First-principles data

Calculations on monoclinic NbMo2Se4 (space group C2/m, No. 12) (+2% uniaxial strain parallel to [001]) with GGA-PBEsol yield a calculated band gap of 0.00 eV.
Calculations on TiSnS2Se2 (space group P3m1) (-3% biaxial strain in the (0001) plane, other dimensions held) with rSCAN yield a calculated band gap of 0.00 eV.
Calculations on fluorite-type MgF2 (space group Fm-3m, No. 225) with GW (G0W0 from PBE) yield a calculated band gap of 10.29 eV. In the lab, MgF2 (P42/mnm) shows an optical gap of 11.8 eV (single crystal, approximate one-photon absorption edge).
With r²SCAN, we obtain for rhombohedral ordered Sn0.5Ge0.5 (space group R-3m, No. 166) (under biaxial strain of +2% in the (0001) plane) a calculated band gap of 0.00 eV.
Calculations on orthorhombic AuCuO4 (space group Amm2, No. 38) (at p = 4 GPa) with vdW-DF-C09 yield a calculated band gap of 0.00 eV.
With GGA-PBE, we obtain for Hf2Ti2NbN5 (space group R3m) (+1% biaxial strain in the (0001) plane) a calculated band gap of 0.00 eV.
With GLLB-SC, we obtain for tetragonal ordered AlAs0.5Sb0.5 (space group P-4m2, No. 115) ([110] axis strained by +2%, remaining dimensions unchanged) a calculated band gap of 1.42 eV.
Calculations on rhombohedral ordered Hf0.6Zr0.4N (space group R-3m, No. 166) (-2% uniaxial strain parallel to [1-100]) with r²SCAN yield a calculated band gap of 0.00 eV.
Calculations on Ga5AlP6 (space group C222) with r²SCAN yield a calculated band gap of 1.88 eV.
Calculations on cubic K2RbBiI6 (space group Fm-3m, No. 225) with TASK yield a calculated band gap of 3.95 eV.
Calculations on cubic BaSnO3 (space group Pm-3m) with GW (G0W0 from PBE) yield a calculated band gap of 2.04 eV. In experiments on it, the band gap is 2.99 eV (cubic perovskite, single crystal, 298 K, indirect, melt-grown, undoped, optical absorption).
With vdW-DF-cx, we obtain for tetragonal Zr2CN (space group P4/mmm, No. 123) (+1.5% uniaxial strain parallel to [100]) a calculated band gap of 0.00 eV.
With HSE06@PBE, we obtain for hexagonal PbTe (space group P63/mmc, No. 194) a calculated band gap of 1.46 eV. When PbTe (Fm-3m) is measured, the band gap is 0.3 eV (approximate).
With r²SCAN, we obtain for tetragonal TlS (space group I4/mcm) (at 2 GPa) a calculated band gap of 0.52 eV. In the lab, TlS (I4/mcm) at ambient pressure shows a band gap of 0.9 eV.
Calculations on ZnO (under biaxial strain of +3% in the (11-20) plane, other dimensions fixed) with WC yield a calculated band gap of 0.47 eV. Measurements on unstrained ZnO (P63mc) find a band gap of 3.2 eV (300 K).
With GGA-PBE, we obtain for cubic GeCoSi (space group F-43m, No. 216) a calculated band gap of 0.00 eV.